{"formula": "RuP2(010) (Pnnm) with a Ga2AsP(100) (P-4m2) [zincblende (110)] overlayer", "xc": "r2SCAN+rVV10", "work of separation [J m⁻²]": 1.10, "smallest cross-interface atomic separation [Å]": 2.18, "interface dipole (ID) [eV]": -0.827}
{"formula": "TeO3(10-11) (R-3c) with a Mg4Ta2O9(0001) (P-3c1) overlayer", "xc": "r2SCAN+rVV10", "work of separation [J m⁻²]": 1.26, "smallest cross-interface atomic separation [Å]": 1.96, "interface dipole (ID) [eV]": -3.76}
{"formula": "RbYS2(0001) (R-3m) with a Li2CeP2(0001) (P-3m1) overlayer", "xc": "r2SCAN+rVV10", "work of separation [J m⁻²]": 0.249, "smallest cross-interface atomic separation [Å]": 3.18, "interface dipole (ID) [eV]": 1.07}
{"formula": "Cmcm ScGe(111) on F-43m ScPtSb(110)", "xc": "r2SCAN+rVV10", "remark": "this method failed a lab check: work of separation", "work of separation [J m⁻²]": 1.80}
{"formula": "Fm-3m Au(100) on Fm-3m LaSb(100)", "xc": "r2SCAN+rVV10", "work of separation [J m⁻²]": 1.83, "smallest cross-interface atomic separation [Å]": 2.80, "interfacial contact potential [eV]": 1.21}
{"formula": "GeO2(100) (P42/mnm) with a FeSi(100) (P213) overlayer", "xc": "r2SCAN+rVV10", "work of separation [J m⁻²]": 1.70, "smallest cross-interface atomic separation [Å]": 1.65, "interface dipole (ID) [eV]": -1.45}
{"formula": "P4/nmm WO3(001) on I4/mmm Ca2ZnN2(001)", "xc": "r2SCAN+rVV10", "work of separation [J m⁻²]": 0.914, "smallest cross-interface atomic separation [Å]": 2.29, "interface dipole (ID) [eV]": 4.22}
{"formula": "Fd-3m C(100) on I4/mmm Ca4As2O(101)", "xc": "r2SCAN+rVV10", "work of separation [J m⁻²]": 1.69, "smallest cross-interface atomic separation [Å]": 2.07}
{"formula": "AlP(100) (F-43m) with a LiBr(100) (Fm-3m) overlayer", "xc": "r2SCAN+rVV10", "work of separation [J m⁻²]": 0.685, "smallest cross-interface atomic separation [Å]": 2.55, "interface dipole (ID) [eV]": -1.67}
{"formula": "AlP(110) (F-43m) with a Si3N4(10-10) (P31c) overlayer", "xc": "r2SCAN+rVV10", "work of separation [J m⁻²]": 2.28, "smallest cross-interface atomic separation [Å]": 1.77, "interface dipole (ID) [eV]": 1.53}
{"formula": "P-4m2 InGaSb2(112) [zincblende (110)] on P-3m1 HfS2(0001)", "xc": "r2SCAN+rVV10", "work of separation [J m⁻²]": 0.208, "smallest cross-interface atomic separation [Å]": 3.47, "interface dipole (ID) [eV]": -0.461}
{"formula": "Fd-3m Ca2Ta2O7(110) on Fm-3m PbS(110)", "xc": "r2SCAN+rVV10", "work of separation [J m⁻²]": 0.541, "smallest cross-interface atomic separation [Å]": 2.27, "interface dipole (ID) [eV]": -1.19}